Task: estimate the rev-vdW-DF2 result for adsorbed Al(CH3CH(CH2)CH3)I2 on the mixed Al–Sc-terminated (111) facet of Al3Sc (remark: some starts fell apart, so it may be short-lived).
Answer: maximum Al-I bond length within the adsorbate 2.84 Å

Q: What does rev-vdW-DF2 give for Al(CH2CHCH2)I2* on Al/Ir-terminated IrAl(110)?
A: The maximum Al-I bond length within the adsorbate is 2.90 Å.

Q: What does rev-vdW-DF2 give for AlCpI2 adsorbed on Al/Rh-terminated RhAl(110) (remark: some starts fell apart, so it may be short-lived)?
A: The maximum Al-I bond length within the adsorbate is 2.64 Å.